Calculated properties

At the r²SCAN with HSE06 band edges level, the point defect Cl_O in BaY2O4 [Pnma, no. 62] (site 4c at 0.38 0.25 0.52) shows a donor level (0/1+) above E_v of 4.81 eV and a donor level (0/1+) below E_c of 0.03 eV. According to DD-RSH-CAM, the point defect V_Te in AgZnGaTe3 [Cm, no. 8] (site 2a at 0.5 0 0.73) has an acceptor level (1-/0) above E_v of 1.00 eV, an acceptor level (1-/0) below E_c of 0.25 eV, a double acceptor level (2-/1-) above E_v of 1.02 eV and a double acceptor level (2-/1-) below E_c of 0.23 eV. According to DD-RSH-CAM, the point defect H_i in ordered In1.75Ga0.25O3 [C2/c, no. 15] has a donor level (0/1+) above E_v of 3.73 eV and a donor level (0/1+) below E_c of 0.02 eV. According to r²SCAN+rVV10 with HSE06 band edges, Sn vacancy in SnSiSe3 [P21/c] (remark: further charges may be stable) has a double acceptor level (2-/1-) above E_v of 0.60 eV and a double acceptor level (2-/1-) below E_c of 1.61 eV. According to DFT-r2SCAN, In on Hf's site next to In on Hf's site in monoclinic HfO2 [P21/c] has a transition level (2-/0) above E_v of 0.44 eV. At the DD-RSH-CAM level, an erbium-on-copper antisite in CuErS2 [Pnma] (remark: 4f levels left out) shows a double acceptor level (2-/1-) above E_v of 3.03 eV and a double acceptor level (2-/1-) below E_c of 0.02 eV. According to r²SCAN with HSE06 band edges, the point defect O_i in xenotime-type HoAsO4 (remark: 4f levels left out) has a double donor level (1+/2+) above E_v of 0.34 eV, a double donor level (1+/2+) below E_c of 5.74 eV, a donor level (0/1+) above E_v of 1.39 eV, a donor level (0/1+) below E_c of 4.68 eV, an acceptor level (1-/0) above E_v of 3.10 eV and an acceptor level (1-/0) below E_c of 2.97 eV. According to DD-RSH-CAM, the point defect Cu_i in zinc-blende InAs has a donor level (0/1+) above E_v of 0.47 eV and a donor level (0/1+) below E_c of 0.00 eV.